First-principles data

Compound	Symmetry	Case	Theory	Remark	ΔE_B(O 1s) relative to the same site in the perfect lattice [eV]	O 1s core-level binding energy shift relative to the average over O sites in the perfect crystal [eV]	Initial-state O 1s binding-energy shift with respect to the corresponding site in the pristine crystal [eV]	Final-state relaxation contribution to the O 1s BE shift from the perfect-lattice value at the same site [eV]
indium gallium zinc oxide (InGaZnO4)	P2/m, monoclinic	vanadium substitutional on Ga, Ga and Zn ordered in rows, charge +2, atom: O with 1 V at 1.71 Å and 2 Zn at 2.08 Å, 1.7 Å from the defect	r²SCAN ΔSCF	such values missed their lab check	1.37	1.45	1.92	-0.55